formula  symmetry  method  result
Tl3AcAs2O6  No. 164  r2SCAN  actinium 5f occupation number per atom 0.6; centroid of the occupied Ac 5f PDOS (E_VBM = 0) -3.05 eV; arsenic 4s occupation number per atom 1.2; centroid of the occupied As 4s PDOS (E_VBM = 0) -7.36 eV; arsenic 4p occupation number per atom 1.8; centroid of the occupied As 4p PDOS (E_VBM = 0) -3.80 eV
MgCo6AsP3  No. 38  r2SCAN  phosphorus 3p occupation number per atom 3.8; centre of gravity of the occupied P 3p states with respect to the Fermi energy -5.57 eV
MnWMoO6  Pc  r2SCAN+U  oxygen 2p occupation number per atom 4.9; centroid of the occupied O 2p PDOS (E_VBM = 0) -4.22 eV
LiTlHgF6  No. 163  r2SCAN  thallium 6s occupation number per atom 0.6; centroid of the occupied Tl 6s PDOS (E_VBM = 0) -5.11 eV; thallium 6p occupation number per atom 0.5; centroid of the occupied Tl 6p PDOS (E_VBM = 0) -2.92 eV; mercury 5d occupation number per atom 9.9; centroid of the occupied Hg 5d PDOS (E_VBM = 0) -3.37 eV
ReIn2H5  I4mm  r2SCAN+rVV10  rhenium 5d occupation number per atom 6.3; centroid of the occupied Re 5d PDOS (E_VBM = 0) -2.72 eV; indium 5s occupation number per atom 1.3; centroid of the occupied In 5s PDOS (E_VBM = 0) -4.17 eV; indium 5p occupation number per atom 1.5; centroid of the occupied In 5p PDOS (E_VBM = 0) -2.69 eV
SrIrSn  C2/m  r2SCAN  iridium 5d occupation number per atom 8.3; centre of gravity of the occupied Ir 5d states with respect to the Fermi energy -2.37 eV; tin 5s occupation number per atom 1.6; centre of gravity of the occupied Sn 5s states with respect to the Fermi energy -7.51 eV; tin 5p occupation number per atom 3.1; centre of gravity of the occupied Sn 5p states with respect to the Fermi energy -2.66 eV
YP5O14  No. 15  r2SCAN  yttrium 4d occupation number per atom 1.1; centroid of the occupied Y 4d PDOS (E_VBM = 0) -3.66 eV; phosphorus 3p occupation number per atom 1.1; centroid of the occupied P 3p PDOS (E_VBM = 0) -5.91 eV; oxygen 2p occupation number per atom 4.9; centroid of the occupied O 2p PDOS (E_VBM = 0) -3.04 eV
LaScSb2  No. 166  r2SCAN+rVV10  lanthanum 5d occupation number per atom 2.0; lanthanum 4f occupation number per atom 0.2; centre of gravity of the occupied La 4f states with respect to the Fermi energy -1.38 eV; scandium 3d occupation number per atom 1.7; centre of gravity of the occupied Sc 3d states with respect to the Fermi energy -1.80 eV; antimony 5s occupation number per atom 1.6
Pr5GeSi2  No. 140  r2SCAN  silicon 3p occupation number per atom 2.9; centre of gravity of the occupied Si 3p states with respect to the Fermi energy -2.22 eV
Pd2PtTe6  No. 12  r2SCAN+rVV10  palladium 4d occupation number per atom 9.1; centre of gravity of the occupied Pd 4d states with respect to the Fermi energy -4.01 eV; platinum 5d occupation number per atom 8.8; centre of gravity of the occupied Pt 5d states with respect to the Fermi energy -4.25 eV; tellurium 5s occupation number per atom 1.9; centre of gravity of the occupied Te 5s states with respect to the Fermi energy -11.63 eV
Cr3FeAs4  P2/m  r2SCAN  chromium 3d occupation number per atom 4.9; centre of gravity of the occupied Cr 3d states with respect to the Fermi energy -2.35 eV; iron 3d occupation number per atom 6.5; centre of gravity of the occupied Fe 3d states with respect to the Fermi energy -3.43 eV; arsenic 4s occupation number per atom 1.6; centre of gravity of the occupied As 4s states with respect to the Fermi energy -11.40 eV
PdPt6Sn  P4/mmm  r2SCAN  tin 5p occupation number per atom 2.5; centre of gravity of the occupied Sn 5p states with respect to the Fermi energy -5.35 eV
NbGe  No. 63  r2SCAN  niobium 4d occupation number per atom 4.3; centre of gravity of the occupied Nb 4d states with respect to the Fermi energy -1.82 eV; germanium 4s occupation number per atom 1.3; centre of gravity of the occupied Ge 4s states with respect to the Fermi energy -8.37 eV; germanium 4p occupation number per atom 2.7; centre of gravity of the occupied Ge 4p states with respect to the Fermi energy -2.61 eV
LaCu9Si4  No. 140  r2SCAN  lanthanum 5d occupation number per atom 2.5; centre of gravity of the occupied La 5d states with respect to the Fermi energy -3.08 eV; lanthanum 4f occupation number per atom 0.2; centre of gravity of the occupied La 4f states with respect to the Fermi energy -2.45 eV; copper 3d occupation number per atom 9.7; centre of gravity of the occupied Cu 3d states with respect to the Fermi energy -3.91 eV
Y6RuSn2  No. 189  r2SCAN  tin 5p occupation number per atom 3.3; centre of gravity of the occupied Sn 5p states with respect to the Fermi energy -2.01 eV
Ba4BiI3  No. 13  r2SCAN+rVV10  barium 5p occupation number per atom 6.0; centre of gravity of the occupied Ba 5p states with respect to the Fermi energy -15.08 eV; bismuth 6s occupation number per atom 1.8; centre of gravity of the occupied Bi 6s states with respect to the Fermi energy -10.55 eV; bismuth 6p occupation number per atom 5.0; centre of gravity of the occupied Bi 6p states with respect to the Fermi energy -2.08 eV